Calculated properties

formula & space group & theory & film extinction coefficient at 248 nm & thin-film refractive index (n) at λ = 248 nm \\
\hline
Ti$_2$Tl$_2$O$_7$ & #19 & r2SCAN with the gap of HSE06, with independent particles & 1.55 & 2.78 \\
Sr5Ca4MgTe10 & R3m & r2SCAN with the gap of HSE06, with independent particles & 1.52 & 2.76 \\
Sn$_2$OIF & #37 & r2SCAN with the gap of HSE06, with independent particles & 1.77 & 2.77 \\
Mg4Ru3OsB16 & Pm & r2SCAN, with independent particles & 2.16 & 2.59 \\